DFT results

Calculations on Cs4InF5 (I4) with DFT (r2SCAN) yield a cell volume per atom of 25.6 Å^3/atom. With rVV10, we obtain for Ag2Ga2S3Se (R3m) a cell volume per atom of 24.6 Å^3/atom. With BEEF-vdW, we obtain for Hf4SiC2S (P-6m2) a cell volume per atom of 15.3 Å^3/atom. With DFT (r2SCAN), we obtain for K2BeO2 (I4/mmm) a cell volume per atom of 18.1 Å^3/atom. Calculations on CoPdAgIn (Pmmm) with DFT (r2SCAN) yield a cell volume per atom of 16.1 Å^3/atom. Calculations on chalcopyrite LiAlTe2 with DFT (r2SCAN) yield a cell volume per atom of 30.2 Å^3/atom. With hybrid DFT (HSE06), we obtain for BaAlCu2 (R3m) a cell volume per atom of 24.0 Å^3/atom. Calculations on ScTlGeF6 (P312) with DFT-PBEsol yield a cell volume per atom of 18.4 Å^3/atom.